TaWMo<sub>2</sub>Se<sub>8</sub>, 2D form
functional: DFT (PBEsol)
ΔE<sub>mix</sub> vs. isostructural 2D TaMoSe<sub>4</sub> and 2D WMoSe<sub>4</sub>: 6.514 meV/atom